r2SCANh gives Cd2 Hg1 O3 in No. 166 a computed energy gap of 1.20 eV.

HSE gives δ-calcium tellurite a computed energy gap of 4.80 eV.

r2SCAN+rVV10 predicts that In1 Tc1 Zr2 in No. 225 has a computed energy gap of 0.00 eV.

r²SCAN gives Cu3 Mg1 in No. 59 a computed energy gap of 0.00 eV.

HSE predicts that La1 N2 Nb1 in No. 194 has a computed energy gap of 0.00 eV.

HSE predicts that ZnBeTe2 in P-4m2 has a computed energy gap of 2.53 eV.

HSE predicts that Cu2ZnSnS4 in I-4 has a computed energy gap of 1.43 eV.

HSE gives ordered Hf0.75Zr0.25O2 in No. 1 a computed energy gap of 5.78 eV.

r²SCAN gives Ir1 O12 Sb6 in No. 148 a computed energy gap of 0.52 eV.

HSE gives Ba1 Ca2 O3 in No. 164 a computed energy gap of 3.85 eV.

DD-r2SCANH predicts that Cl1 Cr1 Ho1 O4 in No. 12 (remark: 4f levels left out) has a computed energy gap of 3.30 eV.

an optimally tuned hybrid with spin-orbit coupling predicts that monoclinic monocalcium gallate has a computed energy gap of 6.07 eV.

G0W0 with spin-orbit coupling predicts that Ag1 In1 Te3 Zn1 in No. 20 has a computed energy gap of 1.16 eV.

HSE gives Zn5In2Te8 in I-4m2 a computed energy gap of 1.46 eV.

HSE gives B2 Mg1 O6 Zr1 in No. 148 a computed energy gap of 6.08 eV.

HSE predicts that Mg3MoO6 in R-3 has a computed energy gap of 3.83 eV.

HSE06+D3 gives Ag2 Be1 Sn1 Te4 in No. 121 a computed energy gap of 0.36 eV.

HSE gives Mn2HfSe6 in P-3m1 a computed energy gap of 0.00 eV.

HSE gives Mg2In2S5 in P-3m1 a computed energy gap of 2.20 eV.

HSE gives La1 P1 S1 in No. 62 a computed energy gap of 0.76 eV.

r2SCAN+U gives CoO2 (cobalt(IV) oxide) in No. 12 a computed energy gap of 1.15 eV.

HSE gives La4B6O15 in C2/c a computed energy gap of 6.53 eV.

r²SCAN predicts that Ba6 Ga2 O1 in No. 14 has a computed energy gap of 0.00 eV.

HSE gives Cu1 In1 Mg1 Te3 in No. 81 a computed energy gap of 1.38 eV.